Ti3MoC4 (R-3m) | DFT (PBEsol) | electrical resistivity of a square nanowire 8 nm wide at 300 K: 62.5 μΩ-cm
Sn₂Ir₂Mg (Pmmn) | DFT (PBEsol) | electrical resistivity of a square nanowire 8 nm wide at 300 K: 30.0 μΩ-cm